We ran BEEF-vdW on a (010)-oriented monoclinic titanium vanadium sulfide TiVS3 surface (space group #11) (slab thickness = 9.7 Å) (remark: doubtful: it includes the strain energy of another functional's geometry) and found that its surface energy is 0.78 J/m².
We ran TM on monoclinic titanium cobalt silicide TiCoSi (space group #12) and found that its density of states within about 0.4 eV of the Fermi level is 0.677 states/eV per atom.
When a (110)-oriented cubic intermetallic MgLaYAl surface (space group #216) (slab thickness = 10.6 Å) is calculated with HSE06, the work function is 3.46 eV.
We ran WC on a (010)-oriented monoclinic intermetallic Sr2Pd2Ga surface (space group #15) (slab thickness = 11.9 Å) and found that its work function is 2.10 eV.
When a (010)-oriented monoclinic vanadium nickel germanide VNiGe surface (space group #11) (slab thickness = 6.1 Å) is calculated with r2SCAN+rVV10, the work function is 4.75 eV.
We ran r2SCAN on a neutral strontium vacancy defect (site 1 of 3) in tetragonal strontium titanium ruthenium oxide Sr3TiRuO7 (space group #107) (supercell of 48 atoms) and found that its mean outward shift of the defect site's first shell of neighbours is 0.120 Å and its largest shift of a host atom is 0.214 Å.
We ran PBEsol on a (001)-oriented monoclinic intermetallic Sr2Pd2In3 surface (space group #12) (slab thickness = 7.0 Å) and found that its surface energy is 0.99 J/m².
When MgZr2Rh (space group P4mm) is calculated with PBEsol, the elastic constant C13 is 71.31 GPa, the elastic constant C33 is 123.4 GPa, the elastic constant C44 is 69.34 GPa, the Poisson's ratio (Hill average) is 0.271, the longitudinal speed of sound in a polycrystal is 5.045 km/s and the transverse speed of sound in a polycrystal is 2.830 km/s.
When lithium on the scandium site in thortveitite-type scandium disilicate (1 out of 8) is calculated with HSE06, the lattice constant a is 6.459 Å, the lattice constant b is 8.649 Å, the lattice constant c is 4.687 Å, the mean distance from the doped site to its 6 nearest neighbours is 2.364 Å and the change in volume per atom is 1.089 %.
We ran LDA on orthorhombic yttrium rhodium germanide YRhGe (space group #62) and found that its density of states within about 0.4 eV of the Fermi level is 0.540 states/eV per atom.
We ran MEAM (force field) on a (100)-oriented monoclinic intermetallic NiCu5 surface (space group #12) (slab thickness = 11.3 Å) and found that its surface energy is 1.44 J/m².
When NbWRh2Ni4 (space group Cmmm) is calculated with LDA (VWN), the calculated band gap is 0.00 eV.
When carbon on the fluorine site (2-fold site) in tetragonal calcium silver fluoride CaAg5F8 (space group #82) (1 out of 16) is calculated with LDA, the density of states within about 0.4 eV of the Fermi level is 0.268 states/eV per atom.
When Ba2SrSnTe4 (space group Amm2) is calculated with PBEsol0 (remark: doubtful: it includes the strain energy of another functional's geometry), the energy of mixing from Ba3SnTe4 and Sr3SnTe4 in the Pmm2 structure is 6.833 meV/atom.
We ran PBEsol+DMFT on A15 V3Pt (space group #223) and found that its largest lasting moment of a d shell in the paramagnet is 0.304 μB and its largest instantaneous moment of a d shell is 1.907 μB.
We ran r2SCAN on neutral hydrogen at an interstitial site in rhombohedral rubidium manganese bromide Rb4MnBr6 (space group #167) (44-atom simulation cell, with respect to the elemental phases) and found that its defect formation energy is 1.49 eV.
When zinc on the aluminum site (4-fold site) in orthorhombic Ca2Al2O5 (dicalcium aluminate) (space group #69) (1 out of 8) is calculated with PBEsol (remark: doubtful: the moment doesn't fit the electron count, so bands are partly filled on this k-mesh), the net spin moment of the cell is 0.769 μB and the largest spin moment on one atom is 0.091 μB.
When trigonal potassium lithium palladium chloride KLiPdCl6 (space group #149) is calculated with optB88-vdW, the calculated band gap is 1.52 eV.
When TaWMo4P6 (space group P1) is calculated with HSEsol, the density of states within about 0.4 eV of the Fermi level is 0.371 states/eV per atom.
We ran HSE06 on L12 FePd3 (space group #221) and found that its density of states within about 0.2 eV of the Fermi level is 0.336 states/eV per atom, its spin polarisation near the Fermi level is -41.24 % and its largest spin moment on one atom is 3.841 μB. Measurements on FePd3 (Pm-3m) find an ordered moment of 2.73 μB (Cu3Au type, for Fe, 300 K, neutron diffraction and magnetization).
We ran r2SCAN+SOC on neutral zinc on the cadmium site in hexagonal magnesium cadmium zinc selenide MgCdZnSe3 (space group #186) (36-atom simulation cell, with respect to the elemental phases) (remark: doubtful: it includes the strain energy of another functional's geometry) and found that its defect formation energy is -0.22 eV.
We ran HISS on a (100)-oriented monoclinic intermetallic Co2Ni3Al2 surface (space group #12) (slab thickness = 3.7 Å) (remark: doubtful) and found that its work function is 3.97 eV.
When tetragonal Hf4TiCN4 (space group #87) is calculated with PBEsol, the density of states within about 0.4 eV of the Fermi level is 0.307 states/eV per atom.
We ran r2SCAN on CaPt3Al2 (space group P6/mmm) and found that its energy of formation is -1.11 eV per atom.